Calculated properties

| Formula | System | Method | Remark | Result |
|---|---|---|---|---|
| C replacing O, plus added H, near the interface of an amorphous HfO2 layer on amorphous In3GaZn2O8 | z = 2.5 Å into amorphous In3GaZn2O8, with z = 0 at interface 1 | TASK | one site in one model; a metastable level in HSE06; includes a wider rearrangement of the stack; the same calculation in HSE06 missed its lab check | ε(+1/0) − E_VBM, a-In3GaZn2O8 1.04 eV |
| O interstitial near the amorphous Al2O3/amorphous In3GaZn2O8 interface | 0.3 Å from interface 1 on the a-Al2O3 side, q = 0: 3 Al neighbours, q = -2: 3 Al + 1 In neighbours | HISS | one site in one model; a metastable level in HSE06; the defect moves or rebonds away from this site; its depth differs with its charge; the same calculation in HSE06 missed its lab check | ε(0/-1) − E_VBM, a-In3GaZn2O8 3.06 eV; ε(-1/-2) − E_VBM, a-In3GaZn2O8 2.16 eV |